Computed values

| compound | case | method | remark | result |
|---|---|---|---|---|
| amorphous InZnO_x (In/Zn = 1/2) | Zn atom (bonded to 4 O; 3.77 Å from the defect) at interstitial H (charge -1; as a hydroxyl; nearest metals Zn at 2.2 Å, Zn at 2.2 Å, Zn at 2.6 Å, In at 2.7 Å and In at 2.9 Å) | HSE06 on r2SCAN geometries | such values missed their lab check; a learned potential made the glass; it may ionize in a larger cell; metals trap two of the electrons, and in HSE06 such forms are almost never as stable as charge +1 | quadrupole coupling C_Q of ⁶⁷Zn 12.5 MHz |
| a-In–Ga–Zn–O with cation ratio In:Ga:Zn = 1:3:6 | Zn atom (bonded to 4 O at 1.92 to 2.08 Å), defect-free, quenched sample 6 | DFT-r2SCAN | such values missed their lab check; a learned potential made the glass | quadrupole coupling C_Q of ⁶⁷Zn -24.0 MHz; field-gradient asymmetry η 0.38 |
| amorphous GaZnO_x (Ga/Zn = 1/2) | Zn atom (bonded to 5 O; 3.88 Å from the defect) at an O vacancy with one H 2.8 Å away (charge -1; as H on metal; the missing O was bonded to 3 Ga; the metals nearest to the vacant site are Ga at 1.5 Å, Ga at 1.6 Å, Ga at 2.5 Å, Zn at 3.3 Å and Zn at 3.7 Å) | LAK on r2SCAN geometries | such values missed their lab check; a learned potential made the glass; metals trap two of the electrons, and in HSE06 such forms are almost never as stable as charge +1 | quadrupole coupling C_Q of ⁶⁷Zn 34.5 MHz |
| amorphous InZnO_x (In/Zn = 1/3) | Zn atom (bonded to 5 O; to 4 O without the defect; 3.96 Å from the defect) at an O vacancy holding two H (charge +2; as one H on metal and a hydroxyl; the missing O was bonded to 1 In and 3 Zn; nearest metals In at 1.9 Å, Zn at 2.2 Å, Zn at 2.2 Å, Zn at 2.3 Å and In at 3.3 Å) | HSE06 on r2SCAN geometries | such values missed their lab check; a learned potential made the glass | quadrupole coupling C_Q of ⁶⁷Zn -20.7 MHz |
| amorphous GaZnO_x (Ga/Zn = 1/1) | Zn atom (bonded to 4 O; 2.86 Å from the defect) at an O vacancy holding two H (charge 0; as two H on metals; the missing O was bonded to 2 Ga and 1 Zn; nearest metals Ga at 1.7 Å, Ga at 2.0 Å, Zn at 2.4 Å, Zn at 3.0 Å and Zn at 3.3 Å) | HSE06 on r2SCAN geometries | such values missed their lab check; a learned potential made the glass | quadrupole coupling C_Q of ⁶⁷Zn 23.1 MHz |
| amorphous GaZnO_x (Ga/Zn = 1/5) | Zn atom (bonded to 4 O; 2.46 Å from the defect) at an O vacancy holding two H (charge +2; as one H on metal and a hydroxyl; the missing O was bonded to 1 Ga and 3 Zn; nearest metals Ga at 1.7 Å, Zn at 2.1 Å, Zn at 2.1 Å, Zn at 2.3 Å and Zn at 3.4 Å) | DFT-r2SCAN | such values missed their lab check; a learned potential made the glass | quadrupole coupling C_Q of ⁶⁷Zn -23.7 MHz; field-gradient asymmetry η 0.29 |
| amorphous InZnO_x (In/Zn = 1/5) | Zn atom (bonded to 4 O at 1.89 to 2.09 Å), defect-free, quenched sample 5 | HSE06 on r2SCAN geometries | such values missed their lab check; a learned potential made the glass | quadrupole coupling C_Q of ⁶⁷Zn -22.7 MHz |
| amorphous GaZnO_x (Ga/Zn = 2/1) | Zn atom (bonded to 5 O at 1.97 to 2.13 Å), defect-free, quenched sample 7 | HSE06 on r2SCAN geometries | such values missed their lab check; a learned potential made the glass | quadrupole coupling C_Q of ⁶⁷Zn 16.9 MHz |